* interstitial H near the interface of nitrided SiO2 on 4H-SiC(11-20), 3.7 Å into the 4H-SiC from interface 1, bonded to 1 C + 1 Si at charge +1, bonded to 3 Si at charge -1: r²SCAN (remark: one site in one model; shallow levels aren't counted) stable charge with the Fermi level at the VBM of 4H-SiC 1 e, stable charge with the Fermi level at the CBM of 4H-SiC -1 e